hexagonal-diamond germanium, -0.5% [11-20] uniaxial strain
functional: LDA
strain energy: 0.228 meV per atom
uniaxial stress (tension positive): -0.700 GPa

CdGeAs2 in Amm2, +1% biaxial strain in the (001) plane
functional: SevenNet-0 (machine-learned potential)
strain energy: 0.421 meV per atom
mean biaxial stress (tension positive): 0.256 GPa

Ca4OPSb in I4mm, tetragonal, -0.8% isotropic strain within the (001) plane
functional: SevenNet-l3i5 (machine-learned potential)
strain energy: 1.253 meV per atom
mean biaxial stress (tension positive): -1.051 GPa

GaInSeTe in Ima2, orthorhombic, +2% [100] uniaxial strain
functional: MACE-MPA-0 (machine-learned potential)
strain energy: 1.927 meV per atom
uniaxial stress (tension positive): 1.050 GPa